Calculations on Ca on Mo's site in MoP (space group P-6m2) with PBEsol on r²SCAN geometries (remark: not checked against measurements) yield a Ca impurity formation energy, referenced to bulk Ca and bulk Mo of 1.68 eV.
Calculations on an O atom (neighbours Zn at 1.97 Å (which has 4 O), In at 2.10 Å (6 O), In at 2.19 Å (4 O), In at 2.42 Å (7 O); 3.58 Å from the defect) at an O vacancy (charge 0; the missing O was bonded to 3 In and 1 Ga; nearest metals In at 1.9 Å, In at 2.1 Å, In at 2.3 Å, Ga at 2.9 Å and Zn at 3.3 Å) in a-InGaZnO (In:Ga:Zn = 3:1:2) (1 eV broadening, energy scale calibrated to ZnO's measured peak) with r²SCAN with half a core hole (remark: not checked against measurements; a learned potential made the glass) yield an O K-edge absorption cross section at the 1st of 4 peaks of 0.92 Mb, a σ_abs at O K-edge peak 2 of 4 of 1.03 Mb, a σ_peak (O K-edge XAS, peak 3 of 4) of 0.75 Mb and an oxygen K-edge X-ray absorption cross section at peak 4 of 4 of 0.44 Mb.